Simulation summary

gaseous Rh(hfac), name: (hexafluoroacetylacetonato)rhodium / binary-encounter-Bethe (BEB) theory on Hartree-Fock orbitals with an ωB97M-V threshold (remark: not checked against measurements; a ground state's spin is unsure) / total electron-impact ionization cross section at 10 eV: 0.0781 Å²
gaseous Si(allyl)(OMe)3, name: (allyl)trimethoxysilane / binary-encounter-Bethe (BEB) theory on G0W0 levels//ωB97X-D3(BJ) (remark: not checked against measurements) / total electron-impact ionization cross section at 10 eV: 0.0933 Å² / total electron-impact ionization cross section at 12 eV: 0.678 Å² / total electron-impact ionization cross section at 15 eV: 2.80 Å² / total electron-impact ionization cross section at 20 eV: 8.02 Å² / total electron-impact ionization cross section at 30 eV: 16.1 Å² / total electron-impact ionization cross section at 50 eV: 23.2 Å²
gaseous B(OH), name: hydroxoboron / binary-encounter-Bethe (BEB) theory on G0W0 levels//ωB97X-D3(BJ) (remark: not checked against measurements) / total electron-impact ionization cross section at 10 eV: 0.0106 Å² / total electron-impact ionization cross section at 12 eV: 0.309 Å² / total electron-impact ionization cross section at 15 eV: 0.723 Å² / total electron-impact ionization cross section at 20 eV: 1.50 Å² / total electron-impact ionization cross section at 30 eV: 2.64 Å² / total electron-impact ionization cross section at 50 eV: 3.60 Å²
gaseous TeH(SiH3), name: hydrido(silyl)tellurium / binary-encounter-Bethe (BEB) theory on G0W0 levels//ωB97X-D3(BJ) (remark: not checked against measurements) / total electron-impact ionization cross section at 10 eV: 0.455 Å² / total electron-impact ionization cross section at 12 eV: 1.31 Å² / total electron-impact ionization cross section at 15 eV: 3.21 Å² / total electron-impact ionization cross section at 20 eV: 6.00 Å² / total electron-impact ionization cross section at 30 eV: 9.31 Å² / total electron-impact ionization cross section at 50 eV: 10.9 Å²
gaseous Se(CF3)Cl, name: chloro(trifluoromethyl)selenium / binary-encounter-Bethe (BEB) theory on G0W0 levels//ωB97X-D3(BJ) (remark: not checked against measurements) / total electron-impact ionization cross section at 10 eV: 0.0146 Å² / total electron-impact ionization cross section at 12 eV: 0.352 Å² / total electron-impact ionization cross section at 15 eV: 1.29 Å² / total electron-impact ionization cross section at 20 eV: 3.45 Å² / total electron-impact ionization cross section at 30 eV: 7.10 Å² / total electron-impact ionization cross section at 50 eV: 10.6 Å²
gaseous IrCl(CO)3, name: tricarbonylchloroiridium / binary-encounter-Bethe (BEB) theory on Hartree-Fock orbitals with an ωB97M-V threshold (remark: not checked against measurements) / total electron-impact ionization cross section at 10 eV: 0.118 Å²
gaseous CrO, name: chromium monoxide / binary-encounter-Bethe (BEB) theory on G0W0 levels//ωB97X-D3(BJ) (remark: not checked against measurements) / total electron-impact ionization cross section at 10 eV: 0.272 Å² / total electron-impact ionization cross section at 12 eV: 0.694 Å² / total electron-impact ionization cross section at 15 eV: 1.63 Å² / total electron-impact ionization cross section at 20 eV: 2.90 Å² / total electron-impact ionization cross section at 30 eV: 4.44 Å² / total electron-impact ionization cross section at 50 eV: 5.73 Å²
gaseous PhCOOH, name: benzoic acid / binary-encounter-Bethe (BEB) theory on G0W0 levels//ωB97X-D3(BJ) (remark: not checked against measurements) / total electron-impact ionization cross section at 10 eV: 0.108 Å² / total electron-impact ionization cross section at 12 eV: 0.788 Å² / total electron-impact ionization cross section at 15 eV: 2.45 Å² / total electron-impact ionization cross section at 20 eV: 6.14 Å² / total electron-impact ionization cross section at 30 eV: 12.0 Å² / total electron-impact ionization cross section at 50 eV: 17.1 Å²
gaseous RhCl(CO)3, name: tricarbonylchlororhodium / binary-encounter-Bethe (BEB) theory on G0W0 levels//ωB97X-D3(BJ) (remark: not checked against measurements) / total electron-impact ionization cross section at 10 eV: 0.149 Å² / total electron-impact ionization cross section at 12 eV: 1.09 Å² / total electron-impact ionization cross section at 15 eV: 3.01 Å² / total electron-impact ionization cross section at 20 eV: 6.27 Å² / total electron-impact ionization cross section at 30 eV: 11.8 Å² / total electron-impact ionization cross section at 50 eV: 16.7 Å²
gaseous ZrCl3, name: zirconium trichloride / binary-encounter-Bethe (BEB) theory on G0W0 levels//ωB97X-D3(BJ) (remark: not checked against measurements) / total electron-impact ionization cross section at 10 eV: 0.204 Å² / total electron-impact ionization cross section at 12 eV: 0.414 Å² / total electron-impact ionization cross section at 15 eV: 2.47 Å² / total electron-impact ionization cross section at 20 eV: 6.22 Å² / total electron-impact ionization cross section at 30 eV: 10.8 Å² / total electron-impact ionization cross section at 50 eV: 14.2 Å²
gaseous InMe2(NH2), name: amidodimethylindium / binary-encounter-Bethe (BEB) theory on G0W0 levels//ωB97X-D3(BJ) (remark: not checked against measurements) / total electron-impact ionization cross section at 10 eV: 0.230 Å² / total electron-impact ionization cross section at 12 eV: 0.983 Å² / total electron-impact ionization cross section at 15 eV: 2.46 Å² / total electron-impact ionization cross section at 20 eV: 5.56 Å² / total electron-impact ionization cross section at 30 eV: 9.85 Å² / total electron-impact ionization cross section at 50 eV: 13.4 Å²
gaseous Zn(OtBu), name: (tert-butoxo)zinc / binary-encounter-Bethe (BEB) theory on G0W0 levels//ωB97X-D3(BJ) (remark: not checked against measurements) / total electron-impact ionization cross section at 10 eV: 0.261 Å² / total electron-impact ionization cross section at 12 eV: 0.849 Å² / total electron-impact ionization cross section at 15 eV: 2.48 Å² / total electron-impact ionization cross section at 20 eV: 5.99 Å² / total electron-impact ionization cross section at 30 eV: 11.1 Å² / total electron-impact ionization cross section at 50 eV: 15.5 Å²